Calculated properties

Calculations on Bi2Sc4O (I4/mmm, No. 139) with r2SCAN (remark: metallic, and in good metals electrons carry most of the heat) yield a B/G ratio of 2.03, a P-wave velocity VP of 4.39 km s⁻¹, a sound velocity vT (shear mode) of 2.39 km s⁻¹, an average acoustic velocity of 2.67 km s⁻¹, a Debye temp. of 288 K and a κph,min of 0.67 W m-1 K-1.